First-principles data

crystal  space group  functional  lowest optical phonon at the zone centre (negative if imaginary) [cm⁻¹]
GeIrMnTi  F4̄3m  HISS  209.3
PbLiSeF  P4/nmm  LDA  53.15
HfMo₇  P4/mmm  MACE-MPA-0 (machine-learned potential)  128.9
Co₂FePd  P4/nmm  PBEsol  94.14
Rh2Pt7  P-31m  SevenNet-0 (machine-learned potential)  44.89
CsLaTe₂  P6₃/mmc  MACE-MPA-0 (machine-learned potential)  22.97
lead manganese tungstate (Pb₂MnWO₆)  C2/m  CHGNet 0.3.0 (machine-learned potential)  -98.40
MgHg3STe3  R3m  PBEsol  15.27
HfInN₄Ti₂  P2/m  PET-OMat-S (machine-learned potential)  83.56
AlCa₂LiSe₄  I4̄  PET-MAD-S 1.6 (machine-learned potential)  65.02
B₂Co₃Ga₂  Cmmm  MACE-MPA-0 (machine-learned potential)  81.02
OsRhPtNi  Pmmm  SevenNet-0 (machine-learned potential)  42.54